Simulation summary

## Zn2SnGeN4 [Pc]
DD-RSH-CAM results
calculated E_gap: 2.66 eV